compound & symmetry & theory & remark & alloy formation enthalpy from the C2/m parent compounds Li2Ba2ZrS5 and Li2Ba2ZrSe5 [meV atom⁻¹] \\
\hline
ZrBa2Li2SeS4 & C2/m, monoclinic & optB88-vdW & doubtful: it includes the strain energy of another functional's geometry & 8.450 \\